Simulation summary

We ran r2SCAN+rVV10 on the Pt$_{\mathrm{i}}$ defect in α-GeTe (space group R3m, No. 160) and found that its distance from the Pt atom to its nearest neighbour, Ge (charge 0) is 2.46 Å.